Simulation summary

HISS + transition-state theory with r2SCAN prefactors run on H interstitial in amorphous In-Ga-Zn-O (In:Ga:Zn = 1:3:2), 168-atom model no. 7 (remark: a learned potential made the glass; the activation energy is too high, to judge by measurements) finished: activation energy of the defect's diffusivity (charge +1, 100 to 400 °C) = 1.08 eV, log10 of the diffusivity's Arrhenius prefactor in cm²/s (charge +1, 100 to 400 °C) = -2.1
DD-PBE0 + transition-state theory with r2SCAN prefactors run on H interstitial in an amorphous In-Zn mixed oxide (In:Zn = 1:5 by moles of metal), average of all samples (remark: a learned potential made the glass; the activation energy is too high, to judge by measurements) finished: activation energy of the defect's diffusivity (charge +1, 100 to 400 °C) = 1.13 eV
DD-PBE0 + transition-state theory with r2SCAN prefactors run on H interstitial in an amorphous Ga-Zn mixed oxide (Ga:Zn = 2:1 by moles of metal), 168-atom model no. 8 (remark: a learned potential made the glass; the activation energy is too high, to judge by measurements) finished: activation energy of the defect's diffusivity (charge +1, 100 to 400 °C) = 1.23 eV, log10 of the diffusivity's Arrhenius prefactor in cm²/s (charge +1, 100 to 400 °C) = -1.9
HSE06 (relaxed in HSE06) + transition-state theory with r2SCAN prefactors run on interstitial H in amorphous In-Ga-Zn oxide (In:Ga:Zn = 1:4:1), 174-atom sample no. 3 (remark: a learned potential made the glass; the activation energy is too high, to judge by measurements) finished: activation energy of the defect's diffusivity (charge +1, 100 to 400 °C) = 1.31 eV, log10 of the diffusivity's Arrhenius prefactor in cm²/s (charge +1, 100 to 400 °C) = -1.8
r2SCAN + transition-state theory run on oxygen vacancy in 1:1:2 amorphous In-Ga-Zn oxide (In:Ga:Zn cation ratio), 162-atom model no. 6 (remark: a learned potential made the glass; not checked against measurements) finished: activation energy of the defect's diffusivity (charge +2, 100 to 400 °C) = 1.23 eV, log10 of the diffusivity's Arrhenius prefactor in cm²/s (charge +2, 100 to 400 °C) = -1.4
DD-PBE0 + transition-state theory with r2SCAN prefactors run on H interstitial in an amorphous Ga-Zn mixed oxide (Ga:Zn = 1:2 by moles of metal), 156-atom model no. 1 (remark: a learned potential made the glass; the activation energy is too high, to judge by measurements) finished: activation energy of the defect's diffusivity (charge +1, 100 to 400 °C) = 1.19 eV, log10 of the diffusivity's Arrhenius prefactor in cm²/s (charge +1, 100 to 400 °C) = -2.1
r2SCAN + transition-state theory run on H interstitial in an amorphous In-Zn mixed oxide (In:Zn = 1:3 by moles of metal), 153-atom model no. 3 (remark: a learned potential made the glass; the activation energy is too high, to judge by measurements) finished: activation energy of the defect's diffusivity (charge +1, 100 to 400 °C) = 1.45 eV, log10 of the diffusivity's Arrhenius prefactor in cm²/s (charge +1, 100 to 400 °C) = -0.8
HSE06 + transition-state theory with r2SCAN prefactors run on O-vacancy defect in an a-Ga-Zn-O film composition of Ga:Zn = 5:1 (atomic), 174-atom model no. 6 (remark: a learned potential made the glass; not checked against measurements) finished: activation energy of the defect's diffusivity (charge +2, 100 to 400 °C) = 1.94 eV, log10 of the diffusivity's Arrhenius prefactor in cm²/s (charge +2, 100 to 400 °C) = 0.0